First-principles data

compound  space group  case  theory  theoretical min. direct gap [eV]
Zn4CdMgO6  P3m1, no. 156  +1% uniaxial strain along [1-100]  HSE06@PBE  1.790
NbTaO5  Pm, no. 6  +3% biaxial strain in the (001) plane  GGA-PBE  1.982